First-principles data

HfTiO4 (I-4m2), -1% biaxial strain in the (100) plane by PBE => average volume per atom 12.8 A^3/atom
ZrNbTi2O8 (C222), biaxially strained by +0.8% in the (010) plane by MACE-MPA-0 (machine-learned potential) => average volume per atom 13.2 A^3/atom
Ga2BP3 (Cc) by PBE => average volume per atom 17.4 A^3/atom
SrCaTi2O6 (Cmmm), using the SrCaZr2O6 cell parameters by r2SCAN (remark: doubtful) => harmonic mean of the directional hole effective masses 1.296 m0
Zn2Cl3Br (P-6m2) by PBE (remark: doubtful) => harmonic mean of the directional hole effective masses 2.609 m0
Nb4VN5 (I4/mmm), biaxially strained by +3% in the (100) plane by HSE06 => magnetic moment per atom 0.20 Bohr magnetons per atom
YNiB4 (I4/mmm) by PBE => average volume per atom 10.1 A^3/atom
K2RbBiCl6 (Fm-3m), at 1.5 GPa by HSE06 => calculated min. direct gap 4.920 eV